Calculated properties

ring opening of adsorbed cyclo[C(CHC)CCCHCHCH] to CCHCHCHC(C)CHC* on Ru(10-11) was studied in rev-vdW-DF2 (remark: the barrier may be far too high, as the path may not begin at the reactant's lowest pose), where its stretched C–C distance of the dissociating bond in the transition state equals 2.37 Å, its magnitude of the TS imaginary frequency with the slab atoms held fixed equals 87 cm^-1, its q_Bader(ads) at the TS equals -1.35 e and its zero-point vibrational energy correction to the forward reaction barrier equals -0.06 eV.